DFT results

Within hybrid DFT (HSE06), Fe$_{6}$Al$_{3}$InSi$_{6}$ (space group P1, #1) is found to have an average distance from In to its 13 nearest neighbors of 2.782 Å.